With r2SCAN, we obtain for Pt4PdMn5 (Pmmm, no. 47) a partial DOS of Mn 3d states at E_F per eV and Mn atom of 0.042, a partial DOS of Pd 4d states at E_F per eV and Pd atom of 0.026 and a partial DOS of Pt 5d states at E_F per eV and Pt atom of 0.031.
With r2SCAN, we obtain for Zn2CoSi (P63/mmc, no. 194) an ε_2 at 0.5 eV excluding the intraband (Drude) term of 19, an ε_2 at 0.75 eV excluding the intraband (Drude) term of 16, an ε_2 at 1 eV excluding the intraband (Drude) term of 11, an ε_2 at 1.25 eV excluding the intraband (Drude) term of 15, an ε_2 at 1.5 eV excluding the intraband (Drude) term of 15 and an ε_2 at 2 eV excluding the intraband (Drude) term of 13.
With r2SCAN+U, we obtain for Fe2TeO6 (P42/mnm) a Fe spin moment magnitude (with SOC) of 4.02 Bohr magnetons.
Calculations on YbO2H (Pnma, no. 62) with r2SCAN yield a VB effective density of states at room temperature of 2e+20 cm^-3, a splitting between the top valence band and the next same-spin band of 0.00 eV and a splitting between the highest spin-up and highest spin-down valence states of 0.69 eV.
With r2SCAN, we obtain for Ir3CuZn4 (I4/mmm) (remark: metallic, and in good metals electrons carry most of the heat) a Pugh's ratio B/G of 2.68, a longitudinal wave speed c_L of 4.65 km/s, a speed of sound (transverse waves) of 2.32 km/s, a mean sound velocity v_m of 2.61 km/s, a Debye characteristic temperature of 327 K and a κ_min of 0.92 W m⁻¹ K⁻¹.
With r2SCAN, we obtain for Pt7CaSr2Si2 (R-3m, no. 166) an average interband ε₂ between 800 and 2500 nm of 39.
Calculations on Mn2NbV3O12 (C2/m) with r2SCAN+U yield a Bader partial charge averaged over Mn sites of 1.66 e, a Bader partial charge averaged over Nb sites of 2.83 e, a Bader partial charge averaged over V sites of 2.33 e and a Bader partial charge averaged over O sites of -1.09 e.
With r2SCAN, we obtain for Pt4RuSc5 (P4/mmm, no. 123) a lightness (L*) of 76, an a* value of 7, a color parameter b* of 23 and a C* of 24.